{"compound": "wurtzite GaN", "system": "substitutional zinc on the gallium site neighboring substitutional iron on the gallium site, charge 0, spin 2, about C1 symmetry, nucleus: Ga with 4 N at 1.94 to 1.97 Å, 3.2 Å from the atom with the most spin", "method": "DD-PBE0 on HSE06 geometries", "remark": "the isotropic part lacks core polarization", "⁶⁹Ga isotropic hyperfine coupling [MHz]": 22.8, "b(⁶⁹Ga) (axial hf term, A∥ = a + 2b) [MHz]": 1.93}